the gas-phase dissociative ionization e⁻ + SnCl2(NHMe2) → SnCl(NHMe2) + Cl⁺ + 2 e⁻ by CCSD(T)//ωB97X-D3(BJ) (remark: not checked against measurements) -> thermochemical threshold at 0 K 17.07 eV
gas-phase dissociative ionization e⁻ + P(NH2)(NHtBu)2 → P(NH2)(NHtBu) + NHtBu⁺ (rearranged) + 2 e⁻ by B2GP-PLYP-D3(BJ)//ωB97X-D3(BJ) (remark: not checked against measurements) -> thermochemical threshold at 0 K 8.11 eV
gas-phase ion-pair formation e⁻ + SeCl(OtBu) → SeCl⁻ + OtBu⁺ (rearranged) + e⁻ by CCSD(T)//ωB97X-D3(BJ) (remark: not checked against measurements) -> thermochemical threshold at 0 K 5.98 eV
gas-phase dissociative electron attachment e⁻ + Ga(NH2)(NHtBu)2 → Ga(NHtBu)2⁻ + NH2 by ωB97M-V//ωB97X-D3(BJ) (remark: not checked against measurements) -> thermochemical threshold at 0 K 2.16 eV
gas-phase dissociative ionization e⁻ + SiMe2(NMe2)2 → SiMe2(NMe2) + NMe2⁺ (rearranged) + 2 e⁻ by r2SCAN-D4//ωB97X-D3(BJ) (remark: not checked against measurements) -> thermochemical threshold at 0 K 9.71 eV
gas-phase dissociative electron attachment e⁻ + Hnacnac → CH3NC(CH3)CHC(CH3)NH + CH3⁻, parent molecule: N,N'-dimethyl-2,4-pentanediimine (enamine) by CCSD(T)//ωB97X-D3(BJ) (remark: not checked against measurements) -> thermochemical threshold at 0 K 3.02 eV
the gas-phase dissociative ionization e⁻ + RhCp(vtms)(CO) → RhCp(vtms) + CO⁺ + 2 e⁻, vtms: vinyltrimethylsilane by PBE0-D3(BJ)//ωB97X-D3(BJ) (remark: not checked against measurements) -> thermochemical threshold at 0 K 15.83 eV
the gas-phase dissociative electron attachment e⁻ + NbCl4(OiPr) → NbCl3(OiPr)⁻ + Cl by ωB97M-V//ωB97X-D3(BJ) (remark: not checked against measurements) -> thermochemical threshold at 0 K 1.14 eV
gas-phase dissociative ionization e⁻ + S(OH)(OtBu) → S(OtBu)⁺ (as loosely held pieces) + OH + 2 e⁻ by r2SCAN-D4//ωB97X-D3(BJ) (remark: not checked against measurements) -> thermochemical threshold at 0 K 10.61 eV
gas-phase ion-pair formation e⁻ + S(NHMe)(NEtMe) → S(NEtMe)⁻ + NHMe⁺ (rearranged) + e⁻ by B2GP-PLYP-D3(BJ)//ωB97X-D3(BJ) (remark: not checked against measurements) -> thermochemical threshold at 0 K 6.97 eV
gas-phase dissociative electron attachment e⁻ + Cu(OH)(iPr-amd) → Cu(iPr-amd) + OH⁻, iPr-amd: N,N'-diisopropylacetamidinato by ωB97M-V//ωB97X-D3(BJ) (remark: not checked against measurements) -> thermochemical threshold at 0 K 1.46 eV
gas-phase ion-pair formation e⁻ + SePh2 → SePh⁻ + Ph⁺ + e⁻ by ωB97M-V//ωB97X-D3(BJ) (remark: not checked against measurements) -> thermochemical threshold at 0 K 8.95 eV